Simulation summary

compound	space group	case	theory	remark	result	experimental value
Mg2CdZnO4	P3m1	-	DFT (PBE)	doubtful	static k value 8.4	-
SrPbZrNbO6	P2/m	-	MACE-MPA-0 (machine-learned potential)	-	B_0 143 GPa	-
2H-SnS2	P-3m1	sheet, 4 layers	rev-vdW-DF2	-	calculated bandgap energy 1.31 eV	SnS2 (P-3m1): band gap = 2.27 eV (monolayer)
HfSnSe4	P2/m	sheet, 2 layers	DFT-LDA	-	electronic density of states near the Fermi level (within about 0.2 eV) 0.250 states/eV per atom	-